## RaBF4Cl (#31)
r2SCAN + spin-orbit coupling results
valence-band spin splitting: 0.00 meV
spin-orbit-induced spin splitting in the conduction band: 0.00 meV

## V2MnRu5 (I4/mmm)
DFT (r2SCAN) results
K_0: 249 GPa

## PdGaO2 (R-3m)
DFT (r2SCAN) results
closest Ga–O contact distance: 1.97 angstrom
closest Pd–O contact distance: 2.02 angstrom

## LaPS4 (#11)
r2SCAN+rVV10 results
K_0: 24 GPa

## PuBi3K3S8 (#166)
r2SCAN+rVV10 results
n-type DOS effective mass: 6.3 m₀
N_C (300 K): 4e+20 cm^-3
energy separation to the next conduction band of the same spin: 0.16 eV
effective hole mass: 4.6 m₀
hole density-of-states effective mass: 7.7 m₀
N_v at 300 K: 5.3e+20 cm^-3

## Tl3CsCl6 (#14)
r2SCAN+rVV10 results
barycentre of the filled part of the Cl 3p band referenced to the valence band edge E_v: -1.64 eV

## TlNaK2P2 (#72)
r2SCAN+rVV10 results
effective mass of holes in the a direction: 0.56 m₀
hole effective mass along the c axis: 1.0 m₀
b-axis hole mass m_h,b: 48 m₀

## Al2ZnY (#63)
DFT (r2SCAN) results
real part of the dielectric function at 633 nm: 1.9
dielectric loss factor ε″ at 633 nm wavelength: 23